- Mg3Cu2In [P4/mmm]: PET-OMAD-S (machine-learned potential) volume 17.5 Å³ per atom
- SiGeO4 [I-4m2]: PET-OMat-S (machine-learned potential) volume 9.8 Å³ per atom